First-principles data

a single B-for-Ni substitution 0.1 Å under the mixed Ni–Si termination of NiSi(010) (shortest axis b, longest axis c) was studied in BEEF-vdW on rescaled rev-vdW-DF2 geometries (remark: the same calculation in rev-vdW-DF2 missed its lab check on pure metals), where its substitution energy of B for Ni (B referenced to gas-phase BH3 minus 3/2 H2, Ni to ferromagnetic bulk Ni) equals 0.65 eV and its seg. energy (ref. like site at depth 5.0 Å, negative favors this site) equals -1.30 eV.
substitutional Ti at a site 1.8 Å below the Rh(100) surface was studied in rev-vdW-DF2 (remark: this method missed its lab check on pure metals), where its ΔE_sub (Ti from Ti(s), Rh to Rh(s)) equals -2.68 eV and its seg. energy (ref. like site at depth 3.7 Å, negative favors this site) equals -0.45 eV.
phosphorus replacing one molybdenum atom 4.6 Å below the tetragonal MoSi2(110) surface terminated by molybdenum and silicon (P moves off-site on relaxation) was studied in r2SCAN+rVV10 on rescaled rev-vdW-DF2 geometries (remark: the same calculation in rev-vdW-DF2 missed its lab check on pure metals), where its formation energy of substitutional P at the Mo site relative to PH3(g) − 3/2 H2(g) and Mo(s) equals 5.03 eV.
Within BEEF-vdW on rescaled rev-vdW-DF2 geometries, Ru in place of one Ni atom 2.0 Å below the ferromagnetic Ni(111) surface (remark: the same calculation in rev-vdW-DF2 missed its lab check on pure metals) is found to have an energy to replace one nickel atom with ruthenium, using solid ruthenium and ferromagnetic solid nickel as reservoirs of 0.44 eV and a seg. energy (ref. like site at depth 4.0 Å, negative favors this site) of -0.02 eV.
Within r2SCAN+rVV10 on rescaled rev-vdW-DF2 geometries, a single C-for-Si substitution in the terminating Co/Si plane of CoSi2(110) (C moves off-site on relaxation) (remark: the same calculation in rev-vdW-DF2 missed its lab check on pure metals) is found to have a C-on-Si formation energy E_form (chemical potentials: gas-phase CH4 − 2 H2 for C, elemental solid for Si) of 3.66 eV and a seg. energy (ref. like site at depth 3.8 Å, negative favors this site) of -0.44 eV.
substitutional Br on one Si site 2.5 Å below the Si-terminated (112) surface of tetragonal WSi2 was studied in RPBE on rescaled rev-vdW-DF2 geometries (remark: the same calculation in rev-vdW-DF2 missed its lab check on pure metals; metastable, as a structure with a displaced host atom lies lower), where its reaction energy for substituting Br for Si, consuming HBr(g) and yielding ½ H2(g) and Si(s) equals 4.56 eV and its seg. energy (ref. like site at depth 4.4 Å, negative favors this site) equals -0.12 eV.
P in place of one N atom 2.1 Å below the TiN(100) surface was studied in r2SCAN+rVV10 on rescaled rev-vdW-DF2 geometries (remark: the same calculation in rev-vdW-DF2 missed its lab check on pure metals), where its substitution energy (P taken from gaseous PH3 minus 3/2 H2, N returned to gaseous NH3 minus 3/2 H2) equals 3.57 eV and its seg. energy (ref. like site at depth 4.3 Å, negative favors this site) equals -0.08 eV.
Within BEEF-vdW on rescaled rev-vdW-DF2 geometries, substitutional W at the Al site 5.5 Å below the Al-terminated γ-TiAl(110) surface (4-atom cell indexing) (remark: the same calculation in rev-vdW-DF2 missed its lab check on pure metals) is found to have a ΔE_sub (W from W(s), Al to Al(s)) of 0.96 eV.